Computed values

[RPBE ΔSCF on r2SCAN+rVV10 geometries] clean Ir(111), Cl atom (in ClSi; bonded to Si) of reacted SiH3Cl (split into ClSi (on Ir) and 3 × H (on Ir)), coverage 0.98 × 10¹⁴ cm⁻² (remark: its lab check passed, but had no case like this; other products may be lower): core-level Cl 2p3/2 binding energy (from the Fermi level, calibrated to one measured line) = 199.60 eV
[r2SCAN ΔSCF on r2SCAN+rVV10 geometries] bare Ru(0001), Cl atom (in Cl3Mo; bonded to Mo, and to Ru of the surface; Cl-Mo 2.48 Å, Cl-surface Ru 2.52 Å) of the adsorbed product of the step MoCl4* → MoCl3* + Cl* (earlier: MoCl5 dissociates at its bond to Cl), coverage 0.99 per nm² (remark: its lab check passed, but had no case like this; the product may have lower forms): core-level Cl 2p3/2 binding energy (from the Fermi level, calibrated to one measured line) = 198.36 eV
[r2SCAN ΔSCF on r2SCAN+rVV10 geometries] dried non-crystalline SiO2 with strained, surface-exposed Si and free OH at an areal density of 1.4 nm⁻², Cl atom (in Cl5Si2; bonded to Si; one of 5 alike) of reacted Si2Cl6 (split into Cl5Si2 (on O) and Cl (on Si)), coverage 0.69 × 10¹⁴ cm⁻² (remark: its lab check passed, but had no case like this; one small patch, and a learned potential made the glass; the surface is metastable, as it has a lower form; other products may be lower): core-level Cl 2p3/2 binding energy (from the vacuum level of the adsorbate-free surface, calibrated to one measured line) = 205.88 eV
[HSE06 ΔSCF on r2SCAN+rVV10 geometries] clean α-Al2O3(0001) surface, Cl atom (in Cl4Nb; bonded to Nb; one of 2 alike) of reacted NbCl5 (split into Cl4Nb (on Al and O) and Cl (on Al)), coverage 0.73 × 10¹⁴ cm⁻² (remark: its lab check passed, but had no case like this; other products may be lower): core-level Cl 2p3/2 binding energy (from the vacuum level of the adsorbate-free surface, calibrated to one measured line) = 203.63 eV
[PBEsol ΔSCF on r2SCAN+rVV10 geometries] clean Mo(110), Cl atom (bonded to Mo, and to 2 Mo of the surface) of intact adsorbed MoO2Cl2, coverage 0.89 × 10¹⁴ cm⁻² (remark: its lab check passed, but had no case like this; partly dissociated, with a bond stretched by over 18%; at best metastable, as a reacted form is lower): core-level Cl 2p3/2 binding energy (from the Fermi level, calibrated to one measured line) = 198.98 eV
[PBEsol ΔSCF on r2SCAN+rVV10 geometries] (-111)-oriented monoclinic ZrO2 after surface hydroxylation (4.5 × 10¹⁴ OH/cm² in bridging sites), Cl atom (bonded to Zr of the surface; accepting 2 H bonds from O) of reacted SiMe3Cl (split into C3H9Si (on O) and Cl (on Zr)), coverage 0.75 × 10¹⁴ cm⁻² (remark: its lab check passed, but had no case like this; other products may be lower): core-level Cl 2p3/2 binding energy (from the vacuum level of the adsorbate-free surface, calibrated to one measured line) = 202.71 eV
[r2SCAN ΔSCF on r2SCAN+rVV10 geometries] 2×1-reconstructed Si(100) slab with both atoms of every dimer singly F-terminated, Cl atom (bonded to Si of the surface) of reacted HfCl4 (split into Cl3FHf (with F from the slab, on F) and Cl (on Si)), coverage 0.85 × 10¹⁴ cm⁻² (remark: its lab check passed, but had no case like this; other products may be lower): core-level Cl 2p3/2 binding energy (from the vacuum level of the adsorbate-free surface, calibrated to one measured line) = 205.05 eV
[PBEsol ΔSCF on r2SCAN+rVV10 geometries] bare NiAl(110) surface, Cl atom (bonded to Al, and to Al of the surface) of intact adsorbed AlMe2Cl, coverage 1.08 × 10¹⁴ cm⁻² (remark: its lab check passed, but had no case like this): core-level Cl 2p3/2 binding energy (from the Fermi level, calibrated to one measured line) = 198.69 eV
[r2SCAN ΔSCF on r2SCAN+rVV10 geometries] bare TiN(100) surface, Cl atom (bonded to Ti of the surface) of the adsorbed product of the step MoCl5 → MoCl4* + Cl*, coverage 0.86 × 10¹⁴ cm⁻² (remark: its lab check passed, but had no case like this; the product may have lower forms): core-level Cl 2p3/2 binding energy (from the Fermi level, calibrated to one measured line) = 197.86 eV
[r2SCAN ΔSCF on r2SCAN+rVV10 geometries] β-Si3N4(0001) (6.0 NH2/nm², 6.0 NH/nm²), Cl atom (in Cl3Hf; bonded to Hf; accepting an H bond from N; one of 2 alike) of the adsorbed product of the step N-H* + HfCl4 → N-HfCl3* + HCl, coverage 0.67 × 10¹⁴ cm⁻² (remark: its lab check passed, but had no case like this; the product may have lower forms): core-level Cl 2p3/2 binding energy (from the vacuum level of the adsorbate-free surface, calibrated to one measured line) = 201.58 eV
[PBEsol ΔSCF on r2SCAN+rVV10 geometries] OH-terminated amorphous InGaZnO4 (6.9 OH nm⁻²), Cl atom (bonded to Si; accepting 2 H bonds from O) of intact adsorbed SiH2Cl2, coverage 0.86 × 10¹⁴ cm⁻² (remark: its lab check passed, but had no case like this; one small patch, and a learned potential made the glass; the surface is metastable, as it has a lower form; at best metastable, as a reacted form is lower): core-level Cl 2p3/2 binding energy (from the vacuum level of the adsorbate-free surface, calibrated to one measured line) = 203.48 eV
[PBEsol ΔSCF on r2SCAN+rVV10 geometries] OH-terminated amorphous HfO2 (6.7 OH nm⁻²), Cl atom (bonded to Hf; accepting an H bond from O; one of 3 alike) of intact adsorbed HfCl4, coverage 0.84 × 10¹⁴ cm⁻² (remark: its lab check passed, but had no case like this; one small patch, and a learned potential made the glass): core-level Cl 2p3/2 binding energy (from the vacuum level of the adsorbate-free surface, calibrated to one measured line) = 203.08 eV
[HSE06 ΔSCF on r2SCAN+rVV10 geometries] Si0.5Ge0.5(100)-(2×1), with one H on each dimer atom, Cl atom (bonded to Si of the surface) of reacted GeCl4 (split into Cl3Ge (on Ge) and Cl (on Si)), coverage 0.82 per nm² (remark: its lab check passed, but had no case like this; one random arrangement of the alloy; other products may be lower): core-level Cl 2p3/2 binding energy (from the vacuum level of the adsorbate-free surface, calibrated to one measured line) = 203.79 eV
[r2SCAN ΔSCF on r2SCAN+rVV10 geometries] bare NiSi(010), in the setting Pnma, whose b is the shortest axis, Cl atom (bonded to Zr, and to Si of the surface) of intact adsorbed ZrCl4, coverage 0.89 per nm² (remark: its lab check passed, but had no case like this; the thin slab distorts; the surface is metastable, as it has a lower form; a bond of the surface opens): core-level Cl 2p3/2 binding energy (from the Fermi level, calibrated to one measured line) = 199.26 eV
[RPBE ΔSCF on r2SCAN+rVV10 geometries] clean Si-Co-Si trilayer-terminated CoSi2(111), Cl atom (in C2H6ClSi; bonded to Si) of reacted SiMe2Cl2 (split into C2H6ClSi (on Co) and Cl (on Co and Si)), coverage 0.91 × 10¹⁴ cm⁻² (remark: its lab check passed, but had no case like this; other products may be lower): core-level Cl 2p3/2 binding energy (from the Fermi level, calibrated to one measured line) = 198.29 eV
[RPBE ΔSCF on r2SCAN+rVV10 geometries] bare RuAl(110) surface, Cl atom (bonded to Mo, and to Ru of the surface) of intact adsorbed MoO2Cl2, coverage 1.00 × 10¹⁴ cm⁻² (remark: its lab check passed, but had no case like this; partly dissociated, with a bond stretched by over 18%; at best metastable, as a reacted form is lower): core-level Cl 2p3/2 binding energy (from the Fermi level, calibrated to one measured line) = 198.95 eV
[r2SCAN ΔSCF on r2SCAN+rVV10 geometries] OH/H-terminated Ge(100)-(2×1) (one of each per dimer, all OH on the same side of the dimer row), Cl atom (in Cl3Hf; bonded to Hf; one of 3 alike) of the adsorbed product of the step O-H* + HfCl4 → O-HfCl3* + HCl, coverage 0.78 × 10¹⁴ cm⁻² (remark: its lab check passed, but had no case like this; the product may have lower forms): core-level Cl 2p3/2 binding energy (from the vacuum level of the adsorbate-free surface, calibrated to one measured line) = 202.93 eV
[PBEsol ΔSCF on r2SCAN+rVV10 geometries] clean Rh(111), Cl atom (bonded to 3 Rh of the surface) of reacted HCl (split into Cl (on Rh) and H (on Rh)), coverage 1.01 × 10¹⁴ cm⁻² (remark: other products may be lower): core-level Cl 2p3/2 binding energy (from the Fermi level, calibrated to one measured line) = 198.77 eV
[RPBE ΔSCF on r2SCAN+rVV10 geometries] gaseous tetrachlorooxotungsten (WOCl4), Cl atom (bonded to W; one of 4 alike), isolated molecule (remark: its lab check passed, but lacked some of these elements): core-level Cl 2p3/2 binding energy (from the vacuum level, calibrated to one measured line) = 205.90 eV, core-level Cl 2p3/2 binding-energy shift (relative to Cl bonded to H in gaseous HCl) = -1.49 eV
[r2SCAN ΔSCF on r2SCAN+rVV10 geometries] clean (101)-oriented anatase-type TiO2 surface, Cl atom (bonded to 2 Ti of the surface) of the adsorbed product of the step MoO2Cl* → MoO2* + Cl* (earlier: MoO2Cl2 dissociates at its bond to Cl), coverage 0.86 × 10¹⁴ cm⁻² (remark: its lab check passed, but had no case like this; the product may have lower forms): core-level Cl 2p3/2 binding energy (from the vacuum level of the adsorbate-free surface, calibrated to one measured line) = 203.91 eV
[PBEsol ΔSCF on r2SCAN+rVV10 geometries] bare Pt(111), Cl atom (bonded to 3 Pt of the surface) of the adsorbed product of the step HfCl4 → HfCl3* + Cl*, coverage 0.94 per nm² (remark: its lab check passed, but had no case like this; the program warned about the relaxation's electronic state; the product may have lower forms): core-level Cl 2p3/2 binding energy (from the Fermi level, calibrated to one measured line) = 198.61 eV
[RPBE ΔSCF on r2SCAN+rVV10 geometries] bare (001) surface of C54-TiSi2, Cl atom (bonded to B, and to Ti of the surface; one of 3 alike) of intact adsorbed BCl3, coverage 0.64 × 10¹⁴ cm⁻² (remark: its lab check passed, but had no case like this; the thin slab distorts; the surface is metastable, as it has a lower form): core-level Cl 2p3/2 binding energy (from the Fermi level, calibrated to one measured line) = 199.94 eV